Computed values

With LDA, we obtain for Zr-doped monoclinic HfO2 (P21/c) with 75% of cation sites substituted (fully relaxed, single Zr24Hf8O64 SQS) a calculated band gap (counting any defect levels) of 3.65 eV. Calculations on the complex formed by a C-for-Al substitution and an Al-site vacancy in sapphire (alumina) (charge +1, spin 3/2, about C1 symmetry, nucleus: O with 3 Al at 1.87 to 1.98 Å, with the most spin) with HSE06 (remark: a state with opposed spins is lower; the ground state is unsure) yield a p contribution to the site's PAW-sphere spin magnetisation of 0.643 electrons. With r2SCAN+rVV10, we obtain for an isolated slab with 12 metal-atom layers built from bulk ferroelectric Pca21 HfO2 in the (011) orientation (c as the polar axis, uptake of 3 H2O per surface plus transfer of 1 H⁺ from the positive to the negative surface, cell area 37 Å²) (remark: not checked against measurements; some molecules are loosely bound and turn easily; sensitive to the arrangement of H; the k-mesh can miss a band edge) a bulk-referenced electron affinity (positive polarization face) of 1.61 eV and an electron affinity from the bulk CBM at the negative polar surface of 1.52 eV. With LDA, we obtain for HfO2 (polar orthorhombic Pca2₁) doped with Fe on 6.25% of the cation sublattice and charge-balanced by vacancies on 1.56% of O sites (zero pressure, single Hf30Fe2O63 SQS realization, uniform (no nucleation or domain walls) switching through the tetragonal phase) (remark: not checked against measurements; the tetragonal structure is distorted) a polarisation switching barrier of 54.5 meV per formula unit, a ΔE(reversed − initial), same dopant site occupancy of 4.7 meV per formula unit and a spontaneous polarization Ps (half the switched charge along c) of 53.2 μC/cm2. Calculations on dissociative electron capture by gaseous SiCl2I to give SiCl2 + I⁻ with PBE0-D3(BJ)//ωB97X-D3(BJ) (remark: not checked against measurements) yield a thermodynamic threshold energy at 0 K of -1.35 eV. Calculations on the complex formed by a Mg-for-Ga substitution and an O-site vacancy in beta-gallium oxide (C2/m) (q = +1, sites: O (4 Ga at 1.87–2.08 Å) and Ga (6 O at 1.94–2.08 Å)) with r2SCAN (remark: such values missed their lab check) yield an O 1s binding-energy shift from the defect-free crystal in the initial-state approximation (average of 2 atoms 2.1 Å from the defect center) of 0.25 eV, an O 1s binding-energy shift from the defect-free crystal in the initial-state approximation (average of 2 atoms 2.2 Å from the defect center) of -0.34 eV, an initial-state shift in O 1s core-electron binding energy (ΔCEBE) from its perfect-crystal value, for a single atom 2.9 Å from the defect center of 0.77 eV, an initial-state shift in O 1s core-electron binding energy (ΔCEBE) from its perfect-crystal value, for a single atom 3.0 Å from the defect center of -0.46 eV, an initial-state ΔEB(O 1s) w.r.t. perfect crystal (avg. of 2 atoms at r = 3.7 Å from defect center, lower-valued of 2 site types at this r) of 0.38 eV and an initial-state ΔEB(O 1s) w.r.t. perfect crystal (avg. of 2 atoms at r = 3.7 Å from defect center, higher-valued of 2 site types at this r) of 0.49 eV. With rev-vdW-DF2, we obtain for substitutional Cu at a site 0.7 Å below the Ru(10-10) surface (remark: this method missed its lab check on pure metals) a Cu-for-Ru substitution energy vs. solid copper and ruthenium of 0.23 eV and an energy of the impurity at this site relative to the same kind of site 4.6 Å deep (negative means more stable here) of -0.62 eV. With PBEsol, we obtain for SrTiO3 (perovskite) ((111) film at 0% biaxial strain, space group Cc, pseudocubic axes a ≤ b ≤ c) (remark: not checked against measurements; its symmetry isn't settled) an a-axis length of 3.892 Å, a lattice parameter b of 3.892 Å, a cell parameter along the c axis of 3.892 Å, a volume per formula unit of 58.94 Å3 and an average M–X–M angle between connected octahedra of 170.4 deg. With r2SCAN+rVV10, we obtain for a 2-atom Mo cluster on Si(111), with one H on each top Si atom (lowest form found, including any reaction with the surface) (remark: it reacts with the surface, and a lower structure may well be missing) a minimum Mo–Mo distance within the cluster of 2.16 Å, a nearest-neighbour distance to surface H of 1.73 Å, a net Bader charge of the cluster of 1.37 e, a net spin magnetization of the cluster by Hirshfeld partitioning of 0.0 μB and a cluster–support adhesion energy, E_adh (gas-phase cluster fixed in the adsorbed geometry as reference, positive for binding) of 3.65 eV. With PBEsol ΔSCF on r2SCAN+rVV10 geometries, we obtain for an O atom (bonded to C, and to 2 Mo of the surface; O-C 1.19 Å, O-surface Mo 2.36 to 2.58 Å) of intact adsorbed W(CO)6 on Mo(110) surface with a 1/2 ML (2×1) oxygen overlayer in threefold sites (at a coverage of 0.89/nm²) (remark: its lab check passed, but had no case like this; at best metastable, as a reacted form is lower) an O 1s binding energy (referenced to the Fermi level, calibrated to one measured line) of 532.71 eV. With optB88-vdW//rev-vdW-DF2, we obtain for the elementary step CH3CH2CH3* + * → CH3CH2CH2* + H* on C54-TiSi2(111) with Si termination (remark: the same calculation in rev-vdW-DF2 missed its lab check) a forward activation barrier from the adsorbed reactant of 1.51 eV and a transition-state energy referenced to the vapour-phase reactant of 1.14 eV. Calculations on the gas-phase reaction Si(NMe2)3(OiPr) → Si(NMe2)3(OH) + propene with r2SCAN-D4//PBE0-D3(BJ) (remark: not checked against measurements) yield a ΔH(298 K) of reaction of 68.6 kJ/mol. With HSE06-D3(BJ)//r2SCAN+rVV10, we obtain for an inhibitor layer of (dimethylamino)trimethylsilane (bound by SiMe3(NMe2) + H* → SiC3H9* + C2H7N) on (101)-oriented α-cristobalite SiO2 with single ≡Si–OH groups at a surface concentration of 4.9 nm⁻² (slab cell with a surface area of 1.63 nm²) (remark: r2SCAN+rVV10 missed its lab check on layers' densities and losses) a ΔE_rxn per added molecule, 0 → 0.6 nm⁻² of -1.10 eV, a ΔE_rxn per added molecule, 0.6 → 1.2 nm⁻² of -1.09 eV, a ΔE_rxn per added molecule, 1.2 → 1.8 nm⁻² of -1.02 eV, a ΔE_rxn per added molecule, 1.8 → 2.5 nm⁻² of -1.03 eV and a ΔE_rxn per added molecule, 2.5 → 3.1 nm⁻² of -0.30 eV. With CCSD(T)//ωB97X-D3(BJ), we obtain for the gas-phase dissociative ionization e⁻ + InCl2(OEt) → InCl(OEt)⁺ + Cl + 2 e⁻ (remark: not checked against measurements) a thermodynamic threshold energy at 0 K of 11.28 eV. Calculations on gaseous AlMe(nBu)⁻ (anion of: butyl(methyl)aluminium) with ωB97M-V//ωB97X-D3(BJ) yield a ground-state multiplicity of 1. Calculations on trigonal ditantalum nitride (P-31m) with rev-vdW-DF2 (remark: not checked against measurements) yield a free energy of formation at 200 °C from solid tantalum and N2 gas at 1 bar, with harmonic phonons of -0.841 eV per atom, a free energy of formation at 300 °C from solid tantalum and N2 gas at 1 bar, with harmonic phonons of -0.806 eV per atom and a free energy of formation at 400 °C from solid tantalum and N2 gas at 1 bar, with harmonic phonons of -0.771 eV per atom. With LDA, we obtain for Pbcn Hf0.5Zr0.5O2 doped with Mo on 12.5% of cation sites, charge-compensated by vacancies on 6.25% of cation sites (fully relaxed, single Zr14Hf12Mo4O64 SQS) (remark: not checked against measurements) a ΔE relative to the polar Pca2_1 phase of 1.9 meV per formula unit. Calculations on GaN (wurtzite), Be content 12.5% and Si content 12.5% of cation sites (fully relaxed, single Ga36Be6Si6N48 SQS) with LDA (remark: not checked against measurements) yield a low-frequency dielectric constant for E ⊥ c, clamped cell of 9.93 and an ε33^S (static) of 11.18. Calculations on the reaction SiH2Cl* → SiH* + HCl(g) (elimination from an adsorbed fragment; the group's Cl leaves with one of its own H atoms) at two bonded surface atoms (Ge-SiH2Cl and Ge-H) on H/Ge(110) surface, H-covered everywhere but the reaction site (lateral cell area of 1.36 nm²) with HSE06-D3(BJ)//r2SCAN+rVV10 (remark: not checked against measurements) yield an activation barrier of 2.73 eV, a reverse activation barrier measured from the adsorbed final state of 0.27 eV and an energetic span δE, max(Ej − Ei) with state j after state i, desorption included of 2.79 eV. Calculations on GaN (wurtzite), Zn content 16.7% and Si content 16.7% of cation sites ((0001) layer biaxially strained by +2%, one Ga32Zn8Si8N48 quasirandom cell, no configurational averaging) with r2SCAN (remark: the same calculation in r2SCAN+rVV10 missed its lab check) yield an electronic dielectric constant in the basal plane of 5.44 and an ion-clamped dielectric constant parallel to c of 5.48. Calculations on the band of the symmetric Si-H stretch of SiH2 bonded to Si (one mode per cell) at the reacting site after the step Si2H6(g) → Si2H5* + H* (at the two atoms of one dimer (bare Si and bare Si)) on clean Si0.75Ge0.25(001)-2×1 (2.4 nm² cell) with PBEsol (remark: the product may have lower forms) yield a harmonic frequency of 2079 1/cm. With DD-PBE0 on r2SCAN geometries, we obtain for an Ru atom dissolved interstitially in amorphous HfAl2O5 (q = +3 e, Fermi level in mid-gap, arithmetic mean over the global-minimum sites of the cells) (remark: not checked against measurements; a learned potential made the glass; the glass settled further in some cells) an E_sol vs. isolated Ru atom of -2.85 eV. Calculations on Sb on N's site in wurtzite GaN (P63mc) (charge +1, spin 1/2, about C1 symmetry, nucleus: Ga with 4 N at 1.92 to 1.96 Å, 5.01 Å from the atom with the most spin) with r2SCAN on HSE06 geometries (remark: the isotropic part lacks core polarization; in a test radical the isotropic part was over 25% off the all-electron value) yield a ⁶⁹Ga isotropic hyperfine coupling of 12.6 MHz and a ⁶⁹Ga anisotropic hyperfine parameter b (A∥ = a + 2b) of 4.34 MHz. With r2SCAN+rVV10, we obtain for the reaction H2O(g) → OH* + H* (dissociative adsorption; OH goes to the Si atom and H to the C atom) at two bonded surface atoms (bare Si and bare C) on 4H-SiC(11-20), otherwise H-terminated (lateral cell area of 1.07 nm²) (remark: not checked against measurements) an adsorption energy of the reactant before it reacts (negative values mean binding) of -1.09 eV and a reaction energy relative to the separated reactants of -4.02 eV.